When HfGeTe (P4/nmm) is calculated with LAK (remark: doubtful), the N(E) within ~0.2 eV of E_F is 0.108 states/eV per atom.